First-principles data

r2SCAN on r2SCAN+rVV10 geometries predicts that a free-standing (100) film of 8 cation layers cut from tetragonal (P42/nmc) Hf0.5Zr0.5O2 (indexed on a 3.6 × 3.6 × 5.2 Å cell, Hf and Zr in alternate planes, with 3 HF taken up on each face per 37 Å² cell) (remark: not checked against measurements) has a parent bulk phase energy with the monoclinic (P21/c) bulk set to zero of 113.7 meV per cation.